Computed values

Compound & System & Method & Remark & Result \\
\hline
non-crystalline In–Ga–Zn oxide with [In]:[Ga]:[Zn] = 1:4:1 & Ga atom (bonded to 3 O and 1 H; to 4 O without the defect; 1.77 Å from the defect) at an O vacancy holding one H (charge +1; as H on metal; the missing O was bonded to 3 Ga; nearest metals Ga at 1.8 Å, Ga at 2.0 Å, Ga at 2.5 Å, Ga at 3.4 Å and In at 3.6 Å) & r2SCAN & such values missed their lab check; a learned potential made the glass & quadrupole coupling C_Q of ⁷¹Ga 27.1 MHz; field-gradient asymmetry η 0.39 \\
amorphous Ga-Zn oxide (Ga:Zn = 1:1) & Ga atom (bonded to 4 O at 1.83 to 1.90 Å), defect-free, quenched sample 5 & r2SCAN & such values missed their lab check; a learned potential made the glass & quadrupole coupling C_Q of ⁷¹Ga -8.0 MHz; field-gradient asymmetry η 0.32 \\
amorphous gallium-zinc oxide (5:1 Ga:Zn) & Ga atom (bonded to 4 O; 3.03 Å from the defect) at an O vacancy (charge +2; the missing O was bonded to 3 Ga; nearest metals Ga at 1.9 Å, Ga at 2.6 Å, Ga at 2.8 Å, Ga at 3.0 Å and Ga at 3.0 Å) & r2SCAN & such values missed their lab check; a learned potential made the glass; includes a lasting rearrangement of the glass & quadrupole coupling C_Q of ⁷¹Ga 22.3 MHz; field-gradient asymmetry η 0.57 \\
amorphous indium-gallium oxide (1:2 In:Ga) & Ga atom (bonded to 4 O; 3.54 Å from the defect) at an O vacancy (charge +2; the missing O was bonded to 1 In and 2 Ga; nearest metals Ga at 2.0 Å, Ga at 2.1 Å, In at 2.2 Å, Ga at 3.3 Å and Ga at 3.5 Å) & LAK on r2SCAN geometries & such values missed their lab check; a learned potential made the glass & quadrupole coupling C_Q of ⁷¹Ga -23.7 MHz \\
amorphous Ga-Zn oxide (Ga:Zn = 2:1) & Ga atom (bonded to 4 O at 1.83 to 1.87 Å) (the higher in coupling of 2 such), defect-free, quenched sample 3 & r2SCAN & such values missed their lab check; a learned potential made the glass & quadrupole coupling C_Q of ⁷¹Ga -10.3 MHz; field-gradient asymmetry η 0.52 \\
amorphous In-Ga-Zn oxide (In:Ga:Zn = 3:2:1) & Ga atom (bonded to 4 O at 1.82 to 1.89 Å) (the lower in coupling of 2 such), defect-free, quenched sample 5 & HSE06 on r2SCAN geometries & such values missed their lab check; a learned potential made the glass & quadrupole coupling C_Q of ⁷¹Ga -21.4 MHz \\
amorphous indium-gallium oxide (1:5 In:Ga) & Ga atom (bonded to 4 O; 3.59 Å from the defect) at an O vacancy holding one H (charge +1; as H on metal; the missing O was bonded to 1 In and 2 Ga; nearest metals Ga at 1.7 Å, In at 2.2 Å, Ga at 2.8 Å, Ga at 3.0 Å and Ga at 3.3 Å) & LAK on r2SCAN geometries & such values missed their lab check; a learned potential made the glass; includes a lasting rearrangement of the glass & quadrupole coupling C_Q of ⁷¹Ga -9.6 MHz \\
amorphous In-Ga-Zn oxide (In:Ga:Zn = 2:3:1) & Ga atom (bonded to 5 O; 3.79 Å from the defect) at interstitial H (charge -1; as H on metal; nearest metals Ga at 1.6 Å, In at 1.9 Å, Ga at 2.9 Å, In at 3.3 Å and Ga at 3.4 Å) & HSE06 on r2SCAN geometries & such values missed their lab check; a learned potential made the glass; usually not the lowest form at this charge; includes a lasting rearrangement of the glass & quadrupole coupling C_Q of ⁷¹Ga -9.5 MHz \\
amorphous gallium-zinc oxide (1:2 Ga:Zn) & Ga atom (bonded to 5 O; to 4 O without the defect; 3.66 Å from the defect) at an O vacancy (charge 0; the missing O was bonded to 1 Ga and 2 Zn; nearest metals Zn at 1.3 Å, Ga at 1.6 Å, Zn at 1.7 Å, Zn at 3.4 Å and Ga at 3.5 Å) & LAK on r2SCAN geometries & such values missed their lab check; a learned potential made the glass & quadrupole coupling C_Q of ⁷¹Ga 15.8 MHz \\
amorphous indium-gallium oxide (2:1 In:Ga) & Ga atom (neighbours O at 1.84, 1.88 and 1.92 Å; H at 1.53 Å; nearest metal In at 3.15 Å; 1.53 Å from the defect) at an O vacancy holding two H (charge 0; as two H on metals; the missing O was bonded to 1 In and 2 Ga; nearest metals Ga at 2.0 Å, Ga at 2.1 Å, In at 2.4 Å, In at 2.9 Å and Ga at 3.6 Å) & LAK on r2SCAN geometries & such values missed their lab check; a learned potential made the glass & quadrupole coupling C_Q of ⁷¹Ga -28.0 MHz; field-gradient asymmetry η 0.58 \\
Ga2O3 (amorphous) & Ga atom (bonded to 4 O; 3.68 Å from the defect) at an O vacancy (charge +2; the missing O was bonded to 3 Ga; nearest metals Ga at 2.3 Å, Ga at 2.3 Å, Ga at 2.5 Å, Ga at 3.1 Å and Ga at 3.1 Å) & r2SCAN & such values missed their lab check; a learned potential made the glass & quadrupole coupling C_Q of ⁷¹Ga -17.4 MHz; field-gradient asymmetry η 0.65 \\
non-crystalline In–Ga–Zn oxide with [In]:[Ga]:[Zn] = 2:1:2 & Ga atom (bonded to 4 O; 3.55 Å from the defect) at interstitial H (charge -1; as a hydroxyl; nearest metals Zn at 2.4 Å, Zn at 2.5 Å, In at 2.7 Å, In at 2.9 Å and In at 3.0 Å) & HSE06 on r2SCAN geometries & such values missed their lab check; a learned potential made the glass; it may ionize in a larger cell; metals trap two of the electrons, and in HSE06 such forms are almost never as stable as charge +1; includes a lasting rearrangement of the glass & quadrupole coupling C_Q of ⁷¹Ga 20.0 MHz \\
amorphous indium-gallium oxide (1:1 In:Ga) & Ga atom (bonded to 4 O; 3.66 Å from the defect) at an O vacancy with one H 2.1 Å away (charge -1; as H on metal; the missing O was bonded to 2 In and 1 Ga; the metals nearest to the vacant site are Ga at 1.6 Å, In at 2.0 Å, In at 2.2 Å, In at 3.7 Å and Ga at 3.7 Å) & HSE06 on r2SCAN geometries & such values missed their lab check; a learned potential made the glass; it may ionize in a larger cell; metals trap two of the electrons, and in HSE06 such forms are almost never as stable as charge +1; the sign means little, as η is near 1 & quadrupole coupling C_Q of ⁷¹Ga 22.0 MHz \\
amorphous In-Ga-Zn oxide (In:Ga:Zn = 1:3:2) & Ga atom (bonded to 4 O; 2.94 Å from the defect) at interstitial H (charge +1; as a hydroxyl; nearest metals Zn at 2.3 Å, In at 2.6 Å, Ga at 2.8 Å, Zn at 2.9 Å and Ga at 2.9 Å) & r2SCAN & such values missed their lab check; a learned potential made the glass; includes a lasting rearrangement of the glass; the sign means little, as η is near 1 & quadrupole coupling C_Q of ⁷¹Ga 11.1 MHz; field-gradient asymmetry η 0.96 \\